DFT (r2SCAN) predicts that an In atom (with a share of the trapped electrons; neighbours O at 2.08, 2.15 and 2.33 Å; nearest metal Zn at 2.64 Å; 1.46 Å from the defect) at an O vacancy holding one H (charge -1; as H on metal; the missing O was bonded to 1 In, 1 Ga and 1 Zn; nearest metals In at 1.5 Å, Ga at 1.7 Å, Zn at 1.9 Å, Zn at 3.4 Å and Zn at 3.4 Å) in low-density amorphous InGaZnO4 (5.24 g/cm³) (remark: not checked against measurements; a learned potential made the glass; metals trap two of the electrons, and in HSE06 such forms are almost never as stable as charge +1; without the cell's charged background, about 0.2 eV higher per unit of positive charge; with the core hole its sign may differ) has an initial-state In 1s binding energy relative to the average for indium in the defect-free film of 0.19 eV and a change in the atom's initial-state In 1s binding energy on introducing the defect of 0.23 eV.